4H-carborundum (input structure in space group P63mc) was studied in PBEsol, where its energy relative to the P3m1 structure equals -0.38 meV/atom.